Computed values

## α-cristobalite SiO$_{2}$(101) slab bearing 4.9 single silanols (≡Si-OH) per square nanometer of surface, band of the Si-O stretch of OH bonded to Si (mixed with the bend of OH bonded to Si; motion of the slab's own bonds; 5 modes per cell) at the reacting site before the step O-H* + Si(nPr)Cl3 → O-SiCl3* + C3H8, 1.6 nm² cell
DFT (PBEsol) results
remark: not checked against measurements
infrared intensity (per cell, field normal to the surface): 300 km/mol